Simulation summary

Calculations on pyrochlore Bi₂Ir₂O₇ (111) deposited on wurtz-stannite Cu₂CdSiS₄ (010) with r2SCAN+rVV10 (remark: this method failed a lab check: work of separation) yield a work of separation (WoS) of 1.25 J m-2.

With r2SCAN+rVV10, we obtain for trigonal GaAsO₄ (0001) deposited on rhombohedral Al₂O₃ (0001), coincidence cell 2 a work of separation (WoS) of 2.11 J m-2, a minimum atom–atom distance between film and substrate of 1.83 angstrom and a dipole potential step across the interface of 0.00502 eV.

Calculations on defect chalcopyrite ZnIn₂Te₄ (100)/cuprite Cu₂O (110) with r2SCAN+rVV10 with HSE06 band edges yield a band offset VBM(ZnIn₂Te₄) − VBM(Cu₂O) of 0.562 eV and a band offset CBM(ZnIn₂Te₄) − CBM(Cu₂O) of 0.0565 eV.

With r2SCAN+rVV10 with HSE06 band edges, we obtain for Pa-3 RuSe2(100) on Pm-3m CsBr(100) a band offset VBM(RuSe₂) − VBM(CsBr) of 2.28 eV and a band offset CBM(RuSe₂) − CBM(CsBr) of -2.06 eV.

Calculations on orthorhombic SrSnO₃ (001) deposited on trigonal Pr₂O₂S (011̄1) with r2SCAN+rVV10 yield a work of separation (WoS) of 0.897 J m-2, a minimum atom–atom distance between film and substrate of 2.46 angstrom and a dipole potential step across the interface of -0.161 eV.

Calculations on MAX-phase Ti₂AlN (0001) deposited on cubic InSb (111)A with r2SCAN+rVV10 yield a minimum atom–atom distance between film and substrate of 2.79 angstrom.

Calculations on orthorhombic BaBr₂ (001)/trigonal SiO₂ (101̄0) with r2SCAN+rVV10 with HSE06 band edges yield a band offset VBM(BaBr₂) − VBM(SiO₂) of 1.50 eV and a band offset CBM(BaBr₂) − CBM(SiO₂) of -1.17 eV.

With r2SCAN, we obtain for amorphous Mg₀.₇Zr₀.₃O₁.₃ deposited on 4H-SiC (remark: a learned potential made the glass) a gate insulator density ρ_ins of 3.92 g/cm³ and an ion-clamped dielectric constant of the insulator of 3.46.

With r2SCAN+rVV10, we obtain for tetragonal HfO₂ (001) deposited on tetragonal Ca₂ZnN₂ (001) a work of separation (WoS) of 1.17 J m-2, a minimum atom–atom distance between film and substrate of 2.30 angstrom and a dipole potential step across the interface of 1.19 eV.

Calculations on Zr on AlSb(110) with r2SCAN with HSE06 band edges (remark: this method failed a lab check: a barrier's change between two contacts on one III–V crystal; this method failed a lab check: a barrier's change between two nitrides or other such compounds on Si or Ge) yield a barrier height ΦBn of 0.805 eV and a barrier height ΦBp of 0.766 eV.

With r2SCAN+rVV10 with HSE06 band edges, we obtain for fcc Pt (111) on top of rhombohedral Y₆WO₁₂ (101̄1) (remark: this method failed a lab check: a barrier's change between two metals on one substrate) a barrier height ΦBn of 1.58 eV and a barrier height ΦBp of 2.84 eV.

With HSE06, we obtain for Ag₂SiO₃ (space group P2₁2₁2₁, #19) a theoretical minimum direct energy gap of 2.02 eV.

With r2SCAN+rVV10, we obtain for cubic ZrN (100) deposited on cubic Cs₂TeCl₆ (100) (remark: this method failed a lab check: work of separation) a work of separation (WoS) of 0.429 J m-2.

With HSE06+SOC, we obtain for the Si₁₋ₓGeₓ (x = 0.90625)–Zn₀.₇₅Mg₀.₂₅S₀.₅Se₀.₃₁₂₅Te₀.₁₈₇₅ heterointerface, coherently strained to (110)-oriented GaAs (remark: this method failed a lab check: barrier for electrons) a band offset CBM(Zn₀.₇₅Mg₀.₂₅S₀.₅Se₀.₃₁₂₅Te₀.₁₈₇₅) − CBM(Si₀.₀₉₃₇₅Ge₀.₉₀₆₂₅) of 0.130 eV.

Calculations on hexagonal PbI₂ (0001) [4H polytype]/orthorhombic SnS (100) with r2SCAN+rVV10 with HSE06 band edges yield a band offset VBM(PbI₂) − VBM(SnS) of -1.74 eV and a band offset CBM(PbI₂) − CBM(SnS) of -0.772 eV.

With r2SCAN+rVV10, we obtain for orthorhombic NiSi (001) deposited on hexagonal WS₂ (0001) a minimum atom–atom distance between film and substrate of 2.33 angstrom and a dipole potential step across the interface of 0.147 eV.

With r2SCAN+rVV10, we obtain for hexagonal NbSe₂ (0001) deposited on rock-salt PbPo (111) (remark: this method failed a lab check: work of separation) a work of separation (WoS) of 0.447 J m-2.

With r2SCAN+rVV10 with HSE06 band edges, we obtain for 1L-MoₓW₁₋ₓTe₂ (x = 0.25)/1L-GaS a band offset CBM(Mo₀.₂₅W₀.₇₅Te₂) − CBM(GaS) of -0.0657 eV.

Calculations on C2/c SrAl4O7(110) on Fm-3m MgSe(100) with r2SCAN+rVV10 yield a work of separation (WoS) of 1.42 J m-2, a minimum atom–atom distance between film and substrate of 1.93 angstrom and a dipole potential step across the interface of -0.894 eV.

Calculations on hexagonal GaN (101̄0)/orthorhombic ZnGeN₂ (100) with r2SCAN+rVV10 with HSE06 band edges yield a band offset VBM(GaN) − VBM(ZnGeN₂) of 0.0851 eV and a band offset CBM(GaN) − CBM(ZnGeN₂) of 0.0201 eV. When the interface of GaN with ZnGeN2 is measured, the valence band offset is 1.55 eV (ZnGeN2's edge is the higher, film, average of Zn 3d and Ge 3d results, XPS).

With r2SCAN+rVV10 with HSE06 band edges, we obtain for P21/m TiS3(001) on F-43m AlAs(110) a band offset VBM(TiS₃) − VBM(AlAs) of -0.674 eV and a band offset CBM(TiS₃) − CBM(AlAs) of -1.57 eV.

Calculations on the Ge–Si₁₋ₓGeₓ (x = 0.875) heterointerface, coherently strained to (110)-oriented Si₀.₇₅Ge₀.₂₅ with HSE06+SOC yield a band offset CBM(Si₀.₁₂₅Ge₀.₈₇₅) − CBM(Ge) of -0.0214 eV, a band offset VBM(Ge) − VBM(Si₀.₁₂₅Ge₀.₈₇₅) of 0.138 eV, a theoretical energy gap of Ge of 0.432 eV and a theoretical energy gap of Si₀.₁₂₅Ge₀.₈₇₅ of 0.549 eV.

With r2SCAN+rVV10, we obtain for F-43m ZnSe(100) on P212121 BaSiO3(001) a work of separation (WoS) of 0.819 J m-2, a minimum atom–atom distance between film and substrate of 1.94 angstrom and a dipole potential step across the interface of 2.21 eV.

With r2SCAN+rVV10 with HSE06 band edges, we obtain for cubic CsH (100)/cubic BaS (100) a band offset VBM(CsH) − VBM(BaS) of -0.142 eV and a band offset CBM(CsH) − CBM(BaS) of 0.0141 eV.